PBEsol predicts that ScCu2InO4 [P2/m, monoclinic] (-4.5% strain along [100], no Poisson relaxation) has an average electron effective mass of 0.64 m_e.

r2SCAN predicts that Ga5Al3N8 [P3m1] has an average electron effective mass of 0.23 m_e.

LDA gives ordered W0.75Mo0.25Se2 [Imm2, orthorhombic] (under biaxial strain of +1% in the (001) plane) (remark: doubtful) an average electron effective mass of 0.52 m_e.

PBE gives Ge2COS [Cc, monoclinic] ((001) biaxial strain, ε_∥ = +1.5%, ε_⊥ = 0) an average electron effective mass of 0.37 m_e.

PBEsol predicts that ordered ZnTe0.75S0.25 [Cm, monoclinic] has an average electron effective mass of 0.12 m_e.

PBE+D3 gives β-silicon nitride (-1.5% uniaxial deformation along [0001]) (remark: doubtful) an average electron effective mass of 0.68 m_e. Measurements on Si3N4 (amorphous) find an electron mass of 0.5 m_e (film, approximate value).

PBEsol predicts that Li8TiO6 [R-3] (remark: doubtful) has an average electron effective mass of 3.68 m_e.

TPSS predicts that ordered AgTa0.5Nb0.5O3 [R3, rhombohedral] (under biaxial strain of +1.2% in the (0001) plane) has an average electron effective mass of 0.67 m_e.

PBE+D3 predicts that BeCd3Se2Te2 [P3m1, trigonal] has an average electron effective mass of 0.08 m_e.

PBEsol predicts that BaSrTiSnO6 [P4mm, tetragonal] (remark: doubtful) has an average electron effective mass of 0.65 m_e.

PBEsol predicts that otavite (cadmium carbonate) [R-3c, rhombohedral] has an average electron effective mass of 0.58 m_e.

PBEsol+D3(BJ) predicts that K2SeBr6 [Fm-3m] (+1% uniaxial strain along [110]) (remark: doubtful) has an average electron effective mass of 0.25 m_e.